{"compound": "Cl6CsTl2", "space_group": "F-43m, No. 216", "method": "r2SCAN meta-GGA", "net magnetization [μ_B/atom]": 0.1}
{"compound": "HgK2SiTe4", "space_group": "I-42m, No. 121", "method": "HSE06 hybrid DFT", "net magnetization [μ_B/atom]": 0.0}
{"compound": "NNb", "space_group": "I4/m, No. 87", "method": "r2SCAN meta-GGA", "net magnetization [μ_B/atom]": 0.0}
{"compound": "CoO3Rb2", "space_group": "Cmcm, No. 63", "method": "DFT (PBE)", "net magnetization [μ_B/atom]": 0.0}
{"compound": "PbSnS2", "space_group": "P21/m", "method": "r²SCAN+rVV10", "net magnetization [μ_B/atom]": 0.0}
{"compound": "NpPd3Si2", "space_group": "Imma, No. 74", "method": "DFT (PBE)", "net magnetization [μ_B/atom]": 0.8}
{"compound": "CoCuF6", "space_group": "P312, No. 149", "method": "HSE06 hybrid DFT", "net magnetization [μ_B/atom]": 0.2}
{"compound": "BiFO3Th", "space_group": "P4/nmm, No. 129", "method": "r2SCAN meta-GGA", "net magnetization [μ_B/atom]": 0.0}
{"compound": "Heusler AlHfPd2", "space_group": "Fm-3m, No. 225", "method": "r2SCAN meta-GGA", "net magnetization [μ_B/atom]": 0.0}
{"compound": "NaC6", "space_group": "P6/mmm", "method": "r²SCAN+rVV10", "net magnetization [μ_B/atom]": 0.0}
{"compound": "Ti2NiCu", "space_group": "Pmm2", "method": "r2SCAN meta-GGA", "remark": "the magnetic order is undecided", "net magnetization [μ_B/atom]": 0.0}
{"compound": "Co3O8V2", "space_group": "C2/m, No. 12", "method": "r²SCAN+U", "net magnetization [μ_B/atom]": 0.2}
{"compound": "NaInTe2", "space_group": "I4/mcm", "method": "HSE06 hybrid DFT", "net magnetization [μ_B/atom]": 0.0}
{"compound": "N4Th3", "space_group": "R-3m, No. 166", "method": "DFT (PBEsol)", "net magnetization [μ_B/atom]": 0.0}
{"compound": "SeSn", "space_group": "Pm-3m, No. 221", "method": "HSEsol", "net magnetization [μ_B/atom]": 0.0}
{"compound": "NaPt3TlPb", "space_group": "P63/mmc", "method": "r²SCAN+rVV10", "net magnetization [μ_B/atom]": 0.0}
{"compound": "Mo3NbRe3", "space_group": "P-6m2, No. 187", "method": "r²SCAN+rVV10", "net magnetization [μ_B/atom]": 0.0}
{"compound": "O8Pt3Sr2", "space_group": "R-3m, No. 166", "method": "r2SCAN meta-GGA", "net magnetization [μ_B/atom]": 0.0}
{"compound": "Cu2Na3Te3", "space_group": "C2/m, No. 12", "method": "r²SCAN+rVV10", "net magnetization [μ_B/atom]": 0.0}
{"compound": "BeP2O6", "space_group": "P43212", "method": "PBE0", "net magnetization [μ_B/atom]": 0.0}
{"compound": "Ti2W3Ru3", "space_group": "P4/mmm", "method": "r2SCAN meta-GGA", "net magnetization [μ_B/atom]": 0.0}
{"compound": "CClLaN2", "space_group": "P21/m, No. 11", "method": "r2SCAN meta-GGA", "net magnetization [μ_B/atom]": 0.0}
{"compound": "S4Sc2Th", "space_group": "P2/m, No. 10", "method": "r2SCAN meta-GGA", "net magnetization [μ_B/atom]": 0.0}
{"compound": "MgO4Os", "space_group": "I41md, No. 109", "method": "r2SCAN meta-GGA", "net magnetization [μ_B/atom]": 0.0}